{"compound": "tetragonal CrB", "space_group": "I41/amd", "method": "GGA-PBEsol", "net spin moment [μB/atom]": 0.00}
{"compound": "tetragonal ordered ZnSe0.25S0.75", "space_group": "I-42m", "method": "r²SCAN", "net spin moment [μB/atom]": 0.00}
{"compound": "CsFeO4", "space_group": "Pnma", "method": "r2SCAN+U", "net spin moment [μB/atom]": 0.17}
{"compound": "Y2Te3", "space_group": "P-4m2", "method": "optB86b-vdW", "net spin moment [μB/atom]": 0.00}
{"compound": "trigonal MgCdZnP2", "space_group": "P3m1", "method": "r2SCAN+rVV10", "net spin moment [μB/atom]": 0.00}
{"compound": "Sc2Au3Sb3", "space_group": "Imm2", "method": "HSEsol", "net spin moment [μB/atom]": 0.00}
{"compound": "orthorhombic NaGaTe2", "space_group": "Cmc21", "method": "r²SCAN", "net spin moment [μB/atom]": 0.00}
{"compound": "HgNiPtO4", "space_group": "P4122", "method": "r2SCAN+U", "net spin moment [μB/atom]": 0.00}
{"compound": "orthorhombic CuSbTeSe", "space_group": "Cmc21", "method": "HSE06", "net spin moment [μB/atom]": 0.00}
{"compound": "trigonal SnCl2", "space_group": "P-3m1", "method": "r2SCAN+rVV10", "net spin moment [μB/atom]": 0.00}
{"compound": "tetragonal Ni3CuZn4", "space_group": "I4/mmm", "method": "r²SCAN", "net spin moment [μB/atom]": 0.00}
{"compound": "tetragonal YIr2Ge2", "space_group": "P4/nmm", "method": "r²SCAN", "net spin moment [μB/atom]": 0.00}
{"compound": "tetragonal ordered Hg0.5Cd0.5Te", "space_group": "P-4m2", "method": "r2SCAN+rVV10", "net spin moment [μB/atom]": 0.00}
{"compound": "tetragonal Na4NiPdC12", "space_group": "P4/mmm", "method": "HSE06", "net spin moment [μB/atom]": 0.00}
{"compound": "rhombohedral InSbTeSe2", "space_group": "R3m", "method": "r²SCAN", "net spin moment [μB/atom]": 0.00}
{"compound": "orthorhombic Na2ZnF4", "space_group": "Pbam", "method": "r²SCAN", "net spin moment [μB/atom]": 0.00}